First-principles data

1. WPN3 [Amm2], +2% biaxial strain in the (010) plane: DFT-PBEsol longest distance from W to its first shell of neighbours 2.044 Å, strain normal to the (010) plane -1.495 %
2. WMoS6 [Amm2]: rVV10 longest distance from W to its first shell of neighbours 2.376 Å
3. W5Mo2 [Fmmm], +3.6% [010] uniaxial strain: DFT-r2SCAN longest distance from W to its first shell of neighbours 2.801 Å, mean transverse strain -0.972 %
4. W4S7Se [Pm], biaxial ε_∥ = -0.8%, (001) plane: PBE+D3(BJ) longest distance from W to its first shell of neighbours 2.527 Å, strain normal to the (001) plane 0.276 %
5. WReSnSe6 [Cm], -2% biaxial strain in the (001) plane: PBE+D3(BJ) longest distance from W to its first shell of neighbours 2.629 Å, strain normal to the (001) plane 0.960 %
6. W3GeSi5 [Cm], +3% [010] uniaxial strain: DFT-r2SCAN longest distance from W to its first shell of neighbours 2.700 Å, mean transverse strain -0.365 %
7. ZrW2TiSi4 [Pm], biaxial ε_∥ = +0.75%, (001) plane: DFT-PBE longest distance from W to its first shell of neighbours 2.703 Å, strain normal to the (001) plane -0.744 %
8. W2MoSi4Ge2 [C2], -1.2% biaxial strain in the (001) plane: DFT-PBE longest distance from W to its first shell of neighbours 2.711 Å, strain normal to the (001) plane 0.833 %
9. WMo3Te8 [Imm2], -1.6% biaxial strain in the (010) plane: rVV10 longest distance from W to its first shell of neighbours 2.759 Å, strain normal to the (010) plane 0.953 %
10. W4SSe6Te [Cm], -1.5% biaxial strain in the (100) plane: r2SCAN+D3(BJ) longest distance from W to its first shell of neighbours 2.699 Å, strain normal to the (100) plane 0.676 %
11. W3Mn3B4 [Amm2], +3% [001] uniaxial strain: DFT-PBEsol longest distance from W to its first shell of neighbours 2.335 Å, mean transverse strain -0.732 %
12. TaW2MoP4 [Cm], biaxial ε_∥ = +0.8%, (001) plane: DFT-PBEsol longest distance from W to its first shell of neighbours 2.493 Å, strain normal to the (001) plane -0.567 %
13. WMo2N3 [C2/m], biaxial ε_∥ = +1%, (001) plane: DFT-PBEsol longest distance from W to its first shell of neighbours 2.170 Å, strain normal to the (001) plane -0.587 %
14. TaW5N6 [Pm], +0.8% biaxial strain in the (001) plane: DFT-r2SCAN longest distance from W to its first shell of neighbours 2.263 Å, strain normal to the (001) plane -0.688 %
15. WReO6 [Pmma], +3% [100] uniaxial strain: DFT-PBEsol longest distance from W to its first shell of neighbours 1.924 Å, mean transverse strain -1.024 %
16. W3MoS2Se6 [Pm], +1.5% [010] uniaxial strain: PBE+D3(BJ) longest distance from W to its first shell of neighbours 2.545 Å, mean transverse strain -0.262 %
17. Sb2WO6 [Aea2], biaxial ε_∥ = -2%, (001) plane: DFT (LDA) longest distance from W to its first shell of neighbours 2.039 Å, strain normal to the (001) plane 1.326 %
18. WO2F2 [Pmc21], +2% biaxial strain in the (100) plane: rev-vdW-DF2 (remark: doubtful) longest distance from W to its first shell of neighbours 2.200 Å
19. WSn3O8 [Pmmm]: DFT-PBEsol longest distance from W to its first shell of neighbours 2.061 Å
20. Nb4W3Mo [Pm], biaxial ε_∥ = -3%, (001) plane: DFT-r2SCAN longest distance from W to its first shell of neighbours 2.943 Å, strain normal to the (001) plane 4.187 %
21. TaW5Mo2 [Pm], +1% biaxial strain in the (010) plane: DFT-PBEsol longest distance from W to its first shell of neighbours 2.810 Å, strain normal to the (010) plane -0.847 %
22. W2NbMoGe2Si6 [Pm], biaxial ε_∥ = +1%, (001) plane: DFT-PBEsol longest distance from W to its first shell of neighbours 2.719 Å, strain normal to the (001) plane -0.394 %
23. WTiO4 [Imm2], biaxial ε_∥ = +1.2%, (001) plane: DFT-PBEsol longest distance from W to its first shell of neighbours 2.023 Å, strain normal to the (001) plane -2.354 %
24. WMoSi4 [C2/m], biaxial ε_∥ = +1%, (001) plane: DFT-PBEsol longest distance from W to its first shell of neighbours 2.639 Å, strain normal to the (001) plane -0.456 %